DFT results

compound	space group	case	theory	remark	result	experiment
KLiTa4Te3	Cmcm	-	DFT-r2SCAN	-	shear modulus μ 21 GPa; E 53 GPa	-
La₄IrIn₁₂	Im-3m	-	DFT-r2SCAN	-	V/N 25.8 Å³/atom	-
Mg₂PdCu	Fm-3m	-	DFT-r2SCAN	-	magnetic moment 0.00 μ_B/atom	-
AlHf₂TaO₈	P2	-	DFT-r2SCAN	-	bulk elastic modulus 190 GPa	-
Li₃TaSe₄	P-43m	(110) surface	r2SCAN+rVV10	-	surface energy per unit area 0.33 J m⁻²	-
Rb₂AgVTe₄	Fddd	v_Ag⁰, Ag-rich	r2SCAN+rVV10	-	formation energy 1.04 eV	-
Tl₂GeO₃	C2/c	carriers: electrons	DFT-HSE06	-	minimum vertical separation between the two lowest conduction bands near the CBM (HSE06, up to 5 eV) 0.02 eV	-
LiBeAlSi₃As₆	P2₁	-	DFT-r2SCAN	-	crystallographic density Dx 3.86 g/cm3; ΔE vs. competing phases 22 meV atom⁻¹; atomisation energy per atom 3.68 eV atom⁻¹	-
YHf₂VO₈	I-42m	-	DFT-HSE06	-	theoretical band gap Eg 4.02 eV	-
Os₅Pd₂	R-3m	(0001) surface	DFT-r2SCAN	-	E_vac − EF 4.89 eV	-
CaPd2B	P6222	(11-22) surface	DFT-r2SCAN	-	E_vac − EF 3.61 eV	-
Ca₂Sc₅O₉	C2/m	-	DFT-r2SCAN	-	shear modulus μ 91 GPa; E 232 GPa	-
Ag	P-3m1	-	DFT (LDA)	-	bulk elastic modulus 110 GPa	Ag (fcc, Fm-3m): bulk modulus 103 GPa (isothermal)
Li₂SrBr₄	P4₁22	-	DFT-r2SCAN	-	formation energy per atom -2.00 eV atom⁻¹	-
Zr2AgH3	P4/mmm	-	DFT-r2SCAN	-	bulk elastic modulus 128 GPa	-
CrBO₃	Pnma	-	DFT-HSE06	-	magnetic moment 0.00 μ_B/atom	-
Na5WSbSe8	I-4m2	(110) surface	r2SCAN+rVV10	-	surface energy per unit area 0.32 J m⁻²	-
CuGaSi₂O₆	C2/c	-	DFT-HSE06	-	theoretical lowest direct bandgap 3.92 eV; theoretical fundamental gap including spin–orbit effects 3.76 eV	-
Sn₂Cl₃F₅	C2/c	-	DFT-r2SCAN	-	V/N 24.9 Å³/atom	-
MgRe₂N₄	P6₃/mmc	(10-12) surface	DFT-r2SCAN	-	surface energy per unit area 1.79 J m⁻²	-
Mn₄Co₅Ga	P4/mmm	-	DFT-r2SCAN	-	shear modulus μ 112 GPa; E 280 GPa	-
Ba₁₆LaCu₇PaTe₇O₄₈	Cmmm	-	r2SCAN+U	the magnetic order is undecided	magnetic moment 0.01 μ_B/atom	-
LuGaS₂	R-3m	-	HSE06+D3	-	theoretical band gap Eg 1.63 eV	-
Zr₂SeS₃	R-3m	-	r2SCAN+rVV10	-	crystallographic density Dx 4.12 g/cm3; ΔE vs. competing phases 10 meV atom⁻¹; atomisation energy per atom 5.71 eV atom⁻¹	-